First-principles data

Ta2CN (space group P4/mmm) by r²SCAN → calculated band gap 0.0 eV
CdTl2SiTe4 (space group I-42m, tetragonal) by HSE → calculated band gap 1.1 eV
Sn6Co4Te3S3 (space group R-3, rhombohedral) by HSE → calculated band gap 0.9 eV
Be5HgI12 (space group P1, triclinic) by DD-RSH-CAM with spin-orbit coupling → calculated band gap 4.3 eV
Mg5ZnGa2 (space group I4/mcm) by r²SCAN → calculated band gap 0.0 eV
Cu2Nb5Si (space group I4/mcm, tetragonal) by r²SCAN → calculated band gap 0.0 eV
In2TlKTeSe3 (space group C2/c, monoclinic) by r2SCAN+rVV10 → calculated band gap 2.0 eV
Li7I8 (space group Cm, monoclinic) by HSE → calculated band gap 2.6 eV
Ti7La4Pb4O24 (space group R3, rhombohedral) by r2SCANh → calculated band gap 3.4 eV
CsSbTe2Se2 (space group P-1, triclinic) by HSE → calculated band gap 1.5 eV
Bi2PbBa2 (space group Immm, orthorhombic) by r2SCAN+rVV10 → calculated band gap 0.0 eV
NaZnInWN4 (space group Pc) by HSE → calculated band gap 3.1 eV
HgZnSb2 (space group P21/c) by r²SCAN → calculated band gap 0.0 eV
BiGaO3 (space group R3c) by r2SCAN+U → calculated band gap 3.6 eV
PdZn2O3 (space group P4_2/mmc, tetragonal) by r²SCAN → calculated band gap 0.7 eV
zinc indium sulfide (ZnIn2S4) (space group I-4, tetragonal) by HSE → calculated band gap 2.7 eV; vs experiment: ZnIn2S4 (phase not stated): band gap 2.96 eV (single crystal, 80 K, cathodoluminescence)